When Zn3Al3N5 in R3m, no. 160 is calculated with hybrid DFT (HSE06), the ΔHf is -0.71 eV/atom.
When In2GeS in I-42d, no. 122 is calculated with HSE06+D3, the ΔHf is -0.26 eV/atom.